Calculated properties

In-Ga-Zn oxide (amorphous, 2:1:1 metal atomic ratio), H atom (neighbours In at 1.77 Å (which has 5 O); nearest O at 2.78 and 2.90 Å) at interstitial H (charge -1; as H on metal; nearest metals In at 1.8 Å, In at 2.7 Å, Zn at 2.8 Å, Zn at 2.9 Å and Zn at 3.5 Å) by HSE06 on r2SCAN geometries (remark: such values missed their lab check, which had only other elements; a learned potential made the glass; usually not the lowest form at this charge) => quadrupolar coupling C_Q(²H) 0.057 MHz, η_Q 0.01
H₃PO₄-promoted Si–O bond cleavage by water in the zirconium silicate cluster SiF₃-OZr(OH)₃ in aqueous solution, associative attack at 1 molar etchant, with 3 more water molecules included explicitly by ωB97M-V/C-PCM//B3LYP-D4 (remark: this method missed its lab check; includes the metal's uptake of water; the metal may hold too few waters; forms with a further bridge, which can be much lower, were left out) => Gibbs free energy of the product complex relative to the separated reactants at 25 °C -41.6 kJ/mol
bare InP(110), O atom (bonded to Ru, and to In of the surface; one of 2 alike) of intact adsorbed RuO4, coverage 0.68 per nm² by r2SCAN ΔSCF on r2SCAN+rVV10 geometries (remark: its lab check passed, but had no case like this; partly dissociated, with a bond stretched by over 18%; at best metastable, as a reacted form is lower; less sure, as electrons probably drifted into a level that the hole pulls down) => O 1s binding energy (referenced to the vacuum level of the adsorbate-free surface, calibrated to one measured line) 534.90 eV
Si dangling bond with three Si back-bonds in the near-interface region of Si(001) covered by SiO₂, model 3, 0.8 Å into the Si from interface 2, total charge 0, reaction: Si• + HF → Si-F + H by r2SCAN+rVV10 (remark: one path at one site in one model; the released atom ends up bonded, not free; the products have a lower arrangement; not checked against measurements) => reverse reaction barrier 1.38 eV, total-energy change from initial to final state -0.34 eV
glassy Ga₂O₃, Ga atom (with a share of the trapped electrons; neighbours O at 1.87, 1.94 and 1.98 Å; nearest metal Ga at 2.43 Å; 1.41 Å from the defect) at an O vacancy (charge 0; the missing O was bonded to 3 Ga; nearest metals Ga at 1.4 Å, Ga at 1.6 Å, Ga at 2.3 Å, Ga at 3.1 Å and Ga at 3.6 Å) by LAK on r2SCAN geometries (remark: such values missed their lab check; a learned potential made the glass; the sign means little, as η is near 1) => NQCC C_Q for Ga-71 18.8 MHz, η_Q 0.92
a-Ga-Zn-O (cation ratio Ga:Zn = 1:1), O atom (bonded to 1 Ga and 3 Zn at 1.82 to 2.11 Å), defect-free, melt-quenched sample 5 by r2SCAN with semicore states (remark: such values missed their lab check; a learned potential made the glass) => oxygen-17 quadrupolar coupling C_Q -2.59 MHz
adsorbed MoO₂Br₂ on tetragonal MoSi₂(112) (Si termination, 6.5 Br/nm² preadsorbed), 1.24 nm² of surface per periodic cell by RPBE//rev-vdW-DF2 (remark: the same calculation in rev-vdW-DF2 missed its lab check on clean surfaces; the surface itself rearranges; it may split as it lands; an adsorbed state may be short-lived; the layer has a lower arrangement that the search missed) => adsorption energy penalty vs. the clean surface (positive = weaker binding) 2.27 eV
Al–N bond cleavage in AlF₂(H₂O)-NHAl(OH)₂(H₂O) (a cluster model of AlN) by HF together with H₃O⁺ in aqueous solution, with 3 extra waters treated explicitly, 1 mol L⁻¹ preassembled etchant, metal first coordinates the incoming group by ωB97M-V/SMD//B3LYP-D4 (remark: this method missed its lab check; the change with temperature is unreliable; the metal has fewer neighbors than in many solids, so may react far more easily than its film; the metal may hold too few waters; ωB97M-V's barriers on metals are below measured ones; forms with a further bridge, which can be much lower, were left out) => ΔG‡(80 °C, largest rise from reactants or any earlier minimum) 47.0 kJ/mol, log10(k_Eyring/s⁻¹) per bond at 80 °C with 1 mol/L pre-associated etchant 5.9
a-Si₃N₄ with NH₂ and NH surface densities of 4.3 and 4.3 nm⁻², band of the antisymmetric Si-N stretch of N bonded to three Si (mixed with the skeletal bend at Si bonded to four N and Si; one mode per cell) at the reacting site after the step N-H* + SiMe3(NMe2) → N-SiMe3* + HNMe2, cell covering 1.2 square nanometres by rev-vdW-DF2 (remark: not checked against measurements; one small patch, and a learned potential made the glass; the product may have lower forms) => integrated IR absorption intensity per cell, polarised along the surface normal 210 km/mol
bixbyite indium(III) oxide [Ia-3], complex formed by a Ga-for-In substitution and a N-for-O substitution, charge +2, spin 1/2, on the In site with 6 O at a mean 2.19 Å, about C1 symmetry, nucleus: In with 5 O at 2.10 to 2.17 Å, 3.04 Å from the atom with the most spin by r2SCAN on HSE06 geometries (remark: the isotropic part lacks core polarization) => indium-115 isotropic HFC constant -25.7 MHz, b(¹¹⁵In) (A∥ = a + 2b) 3.81 MHz
CH₂C(C)CC on Al/Ru-terminated RuAl(110) by RPBE//rev-vdW-DF2 (remark: the same calculation in rev-vdW-DF2 missed its lab check) => formation energy w.r.t. CH₄(g) + H₂(g) 7.83 eV
3R-molybdenum disulphide, Er-for-Mo substitution by hybrid DFT (HSE06) (remark: not checked against measurements) => highest stable charge state 0.00 e